First-principles data

crystal, symmetry, theory, elastic stiffness C11 [GPa], elastic stiffness C12 [GPa], elastic stiffness C13 [GPa], elastic stiffness C33 [GPa], elastic stiffness C44 [GPa], elastic stiffness C14 [GPa]
SrIn2SnO6, "R-3, no. 148", DFT-r2SCAN, 240, 90.1, 40.3, 120, 30.9, 1.1